First-principles data

RPBE//rev-vdW-DF2 run on reaction Ru(CH3NC(CH3)NCH2)(Me-amd)(CO)2* → Ru(Me-amd)(CO)2* + CH3NC(CH3)NCH2* on Ru(10-15), Me-amd: N,N'-dimethylacetamidinate (remark: this method puts whole depositions too far uphill) finished: reaction energy (each species adsorbed separately) = -2.01 eV
r2SCAN+rVV10//rev-vdW-DF2 run on surface step CH3C(O)CHC(CH2)O* + O* → CH2C(O)CHC(CH2)O* + OH* on the (321) face of molybdenum (remark: not checked against measurements) finished: reaction energy (each species adsorbed separately) = 0.40 eV